Within r²SCAN, the (100) surface of CuZn23O24 (Cmmm) is found to have a γ_surf of 0.77 J m-2.

Within r²SCAN, the (211) surface of MgNiPt4Zn4 (P4/m) (slab: large) is found to have a H adsorption energy (r2SCAN) of -0.58 eV, a S adsorption energy (r2SCAN) of -1.60 eV and an E_ads(H) − E_ads(S) (r2SCAN) of 1.02 eV.

Lu₃ScO₆ (R3̄) was studied in r²SCAN, where its bulk modulus K equals 168 GPa.

BeGaPSe (R3m) was studied in HSE06+D3, where its average volume per atom equals 18.2 Å3/atom.